{"formula": "Hf6O", "sg": "P-31m, #162", "xc": "MS-PBEl", "density of states within about 0.4 eV of the Fermi level [states/eV per atom]": 0.623}
{"formula": "SnCu2Te3", "sg": "Cm, #8", "case": "Pb-for-Sn substitution, 1 in every 5 substituted", "xc": "HSE06 hybrid DFT", "remark": "doubtful: the average over energy may be far from the value at the Fermi level itself, and can even change the other way", "density of states within about 0.4 eV of the Fermi level [states/eV per atom]": 0.092}
{"formula": "PdHfGe", "sg": "P6_3mc, #186", "case": "As-for-Ge substitution, 1 in every 12 substituted", "xc": "r2SCAN+SOC", "density of states within about 0.4 eV of the Fermi level [states/eV per atom]": 0.264}
{"formula": "InHf5", "sg": "P4/mmm, #123", "case": "neutral interstitial He, 24 atoms per supercell", "xc": "r2SCAN meta-GGA", "density of states within about 0.4 eV of the Fermi level [states/eV per atom]": 0.917}
{"formula": "LaScGa2", "sg": "P4/mmm", "case": "neutral La vacancy, 32-atom cell", "xc": "r2SCAN meta-GGA", "density of states within about 0.4 eV of the Fermi level [states/eV per atom]": 0.595}
{"formula": "CoZrC", "sg": "P-62m, #189", "xc": "HSE06 hybrid DFT", "density of states within about 0.4 eV of the Fermi level [states/eV per atom]": 0.208, "spin polarisation near the Fermi level [%]": 23.80, "largest spin moment on one atom [μB]": 1.651}
{"formula": "A15 Mo3Si", "sg": "Pm-3n", "case": "Ga substituting for Mo, 1 in 24", "xc": "r2SCAN meta-GGA", "density of states within about 0.4 eV of the Fermi level [states/eV per atom]": 0.477}
{"formula": "Pb3Zr5S", "sg": "P6_3/mcm, #193", "case": "Se-for-S substitution, 1 in every 4 substituted", "xc": "BEEF-vdW", "density of states within about 0.4 eV of the Fermi level [states/eV per atom]": 0.559}
{"formula": "SnVS3Te", "sg": "P3m1, #156", "case": "neutral interstitial S, 24 atoms per supercell", "xc": "DFT-LDA", "density of states within about 0.4 eV of the Fermi level [states/eV per atom]": 0.483, "spin polarisation near the Fermi level [%]": 55.53, "net spin moment of the cell [μB]": 6.211, "largest spin moment on one atom [μB]": 1.579}
{"formula": "Ni4PtCo2Fe", "sg": "P4mm, #99", "case": "neutral Pt-on-Co antisite, 32 atoms per supercell", "xc": "optPBE-vdW", "density of states within about 0.4 eV of the Fermi level [states/eV per atom]": 1.108, "spin polarisation near the Fermi level [%]": -48.10, "net spin moment of the cell [μB]": 34.01, "largest spin moment on one atom [μB]": 2.740}
{"formula": "Ga4Mo7TaC4", "sg": "P-6m2, #187", "case": "intermediate pair", "xc": "r2SCAN+SOC", "density of states within about 0.4 eV of the Fermi level [states/eV per atom]": 0.550}
{"formula": "Al8CuMoTa", "sg": "Cm, #8", "xc": "HSE06 hybrid DFT", "remark": "doubtful: the average over energy may be far from the value at the Fermi level itself, and can even change the other way", "density of states within about 0.4 eV of the Fermi level [states/eV per atom]": 0.169}
{"formula": "Ta4MoSSe9", "sg": "Cm", "case": "As substituting for Se (site 9 of 9), 1 in 27", "xc": "optB88-vdW", "density of states within about 0.4 eV of the Fermi level [states/eV per atom]": 0.627}
{"formula": "Ni6Co3Fe2Mn", "sg": "P2/m, #10", "case": "neutral Fe vacancy, 24 atoms per supercell", "xc": "r2SCAN meta-GGA", "density of states within about 0.4 eV of the Fermi level [states/eV per atom]": 0.756, "spin polarisation near the Fermi level [%]": -62.49, "net spin moment of the cell [μB]": 34.4, "largest spin moment on one atom [μB]": 3.490}
{"formula": "BiSnLa6", "sg": "P4/mmm, #123", "case": "neutral Bi-on-La antisite (next to 2 Bi, 8 La and 2 Sn), 32 atoms per supercell", "xc": "DFT (PBEsol)", "density of states within about 0.4 eV of the Fermi level [states/eV per atom]": 1.161}
{"formula": "Al5N4As", "sg": "Cm, #8", "case": "In-for-Al substitution (next to 4 N), 1 in every 15 substituted", "xc": "WC", "density of states within about 0.4 eV of the Fermi level [states/eV per atom]": 0.097}
{"formula": "ω-tungsten diboride", "xc": "HSE12s", "density of states within about 0.4 eV of the Fermi level [states/eV per atom]": 0.230}
{"formula": "Pd12Hf3Mg", "sg": "P4/mmm, #123", "case": "Au-for-Pd substitution (site 1 of 5), 1 in every 24 substituted", "xc": "r2SCAN meta-GGA", "remark": "doubtful", "density of states within about 0.4 eV of the Fermi level [states/eV per atom]": 0.265}
{"formula": "La4Ag3Cu", "sg": "P4/mmm", "xc": "DFT (PBEsol)", "density of states within about 0.4 eV of the Fermi level [states/eV per atom]": 1.077}
{"formula": "WMo4Ge10", "sg": "Fmmm", "xc": "r2SCAN+SOC", "density of states within about 0.4 eV of the Fermi level [states/eV per atom]": 0.208}
{"formula": "BiIn4Ag15", "sg": "P4/mmm, #123", "case": "neutral Ag vacancy (site 2 of 6), 40 atoms per supercell", "xc": "OFR2", "density of states within about 0.4 eV of the Fermi level [states/eV per atom]": 0.331}
{"formula": "dizirconium carbide", "sg": "P-3m1, #164", "case": "Ti-for-Zr substitution, doped with 25% titanium", "xc": "r2SCAN meta-GGA", "density of states within about 0.4 eV of the Fermi level [states/eV per atom]": 0.759}
{"formula": "Al21Pt8", "sg": "I4_1/a, #88", "case": "Co-for-Pt substitution (10-fold site), 1 in every 16 substituted", "xc": "r2SCAN meta-GGA", "density of states within about 0.4 eV of the Fermi level [states/eV per atom]": 0.199}
{"formula": "Zr2TiGa2", "sg": "C2/m", "case": "Sc substituting for Ti, 1 in 7", "xc": "r2SCAN+SOC", "density of states within about 0.4 eV of the Fermi level [states/eV per atom]": 0.835}
{"formula": "Ga2Al4N5P", "sg": "P3m1", "case": "neutral P-on-Al antisite (site 4 of 4), 36-atom cell", "xc": "HSE06 hybrid DFT", "density of states within about 0.4 eV of the Fermi level [states/eV per atom]": 0.029}
{"formula": "Hf6CoP2", "sg": "P31m", "xc": "DFT (PBEsol)", "density of states within about 0.4 eV of the Fermi level [states/eV per atom]": 0.708}
{"formula": "PdIrTi6", "sg": "Pm-3, #200", "case": "Cu-for-Ir substitution, 1 in every 4 substituted", "xc": "SG4", "density of states within about 0.4 eV of the Fermi level [states/eV per atom]": 1.323}
{"formula": "BaRhIrSn2", "sg": "I-4m2", "case": "Cs substituting for Ba, 1 in 5", "xc": "HSE12", "density of states within about 0.4 eV of the Fermi level [states/eV per atom]": 0.227}
{"formula": "Zn2NiRh4Hf", "sg": "P4/mmm, #123", "case": "In-for-Zn substitution (14-fold site), 1 in every 8 substituted", "xc": "DFT (PBEsol)", "density of states within about 0.4 eV of the Fermi level [states/eV per atom]": 0.717, "spin polarisation near the Fermi level [%]": -29.63, "net spin moment of the cell [μB]": 7.017, "largest spin moment on one atom [μB]": 0.843}
{"formula": "Rh5Sc2B2Ge", "sg": "P4/mbm, #127", "case": "As-for-Ge substitution, 1 in every 4 substituted", "xc": "r2SCAN meta-GGA", "density of states within about 0.4 eV of the Fermi level [states/eV per atom]": 0.255}
{"formula": "HfTa5C6", "sg": "P-3m1", "case": "neutral C vacancy (site 2 of 3), 48-atom cell", "xc": "HSE06 hybrid DFT", "density of states within about 0.4 eV of the Fermi level [states/eV per atom]": 0.253}
{"formula": "L10 FeNi", "case": "Re-for-Ni substitution, doped with 25% rhenium", "xc": "r2SCAN meta-GGA", "density of states within about 0.4 eV of the Fermi level [states/eV per atom]": 0.875, "spin polarisation near the Fermi level [%]": -4.39, "net spin moment of the cell [μB]": 10.83, "largest spin moment on one atom [μB]": 2.640}